DFT results

HSE06 run on SnTa2O6 in P-1 finished: theoretical energy band gap = 3.8 eV
HSE06 run on K2SbH in P3_1, #144 finished: theoretical energy band gap = 2.0 eV
r2SCAN run on NiAg4Au11 in I4/mmm, #139 finished: theoretical energy band gap = 0.0 eV
r2SCANh run on Ca2SnAsS6O24 in R3, #146 finished: theoretical energy band gap = 2.6 eV
r2SCAN+rVV10 run on Ga4SbAs3 in I-42m finished: theoretical energy band gap = 0.7 eV [measured: GaAs0.75Sb0.25 (alloy, F-43m): band gap = 1.08 eV (film, 300 K, photoemission)]
GW (G0W0@r2SCAN) run on GeB4O7 in Pmn21, start: r²SCAN finished: theoretical energy band gap = 6.8 eV
HSE06 run on Li3Cd2Zn2NbS8 in P-4, #81 finished: theoretical energy band gap = 2.2 eV
DD-RSH-CAM with spin-orbit coupling run on HgCd2F6 in P-3m1, #164 finished: theoretical energy band gap = 6.5 eV
HSE06 with spin-orbit coupling run on Li7GaNb8O16 in P-3m1, #164 finished: theoretical energy band gap = 1.9 eV
HSE06 run on TcBTeO8 in C222_1, #20 finished: theoretical energy band gap = 1.1 eV
HSE06 run on ZnThN2 in R-3m, #166 finished: theoretical energy band gap = 1.4 eV
HSE06 run on ScInS2 in P6_3/mmc, #194 finished: theoretical energy band gap = 0.9 eV
HSE06 run on Zr4ON in I41md finished: theoretical energy band gap = 0.0 eV
HSE06 run on Zn16PdHf15O48 in R3 finished: theoretical energy band gap = 3.8 eV
HSE06 run on Rh2SnTe in P2_1/m, #11 finished: theoretical energy band gap = 0.0 eV
HSE06 run on Cd4PoTe3 in I-42m, #121 finished: theoretical energy band gap = 1.2 eV
HSE06 run on Ga3Te2S in C2/m, #12 finished: theoretical energy band gap = 1.6 eV
r2SCAN run on MnU4N8 in P-1 finished: theoretical energy band gap = 0.0 eV
G0W0 with spin-orbit coupling run on wurtzite MgTe finished: theoretical energy band gap = 3.8 eV [measured: band gap = 3.49 eV (β, wurtzite, direct)]
HSE06 run on Sr3Mg4ON4 in C2/m, #12 finished: theoretical energy band gap = 3.0 eV
GW (G0W0@r2SCAN) run on ordered LiGa0.25Al0.75TeSe in P1, #1, start: r²SCAN finished: theoretical energy band gap = 3.6 eV
G0W0 with spin-orbit coupling run on SrLaScZrO6 in Pc finished: theoretical energy band gap = 6.5 eV
HSE06 run on marcasite-type RuTe2 in Pnnm, #58 finished: theoretical energy band gap = 1.1 eV [measured: RuTe2 (phase not stated): band gap = 0.25 eV (thermal gap)]
r2SCAN run on Sc3PtIn2 in P-3m1, #164 finished: theoretical energy band gap = 0.0 eV
HSE06 run on Ca3SnTe4 in Pm-3m finished: theoretical energy band gap = 0.7 eV
r2SCAN run on Y3Sc2Ge3 in P6_3/mcm, #193 finished: theoretical energy band gap = 0.0 eV
r2SCAN run on FeBe in Pm-3m, no spin finished: theoretical energy band gap = 0.0 eV
DD-r2SCANH with spin-orbit coupling run on Na2ZnSiO4 in Pc, #7 finished: theoretical energy band gap = 7.3 eV
HSE06 run on BeZnSi2P4 in Pc, #7 finished: theoretical energy band gap = 2.0 eV
DD-r2SCANH run on Ca2C3 in C2/m finished: theoretical energy band gap = 2.0 eV
HSE06 run on Sr10As2Se7 in Pnnm finished: theoretical energy band gap = 1.6 eV
HSE06 run on C8H in P-3m1, #164 finished: theoretical energy band gap = 4.8 eV